DFT results

## LaScPt₂Ge₂ (P3̄m1)
DFT-r2SCAN results
electronic density of states near the Fermi level (within about 0.2 eV): 0.325 states/eV per atom
orientationally averaged unscreened plasma frequency: 4.115 eV
ωp (basal plane): 4.268 eV
free-carrier plasma energy in the c direction: 3.793 eV
orientationally averaged ρλ figure of merit: 19.45 10⁻¹⁶ Ω m²
ρλ figure of merit for basal-plane transport: 19.36 10⁻¹⁶ Ω m²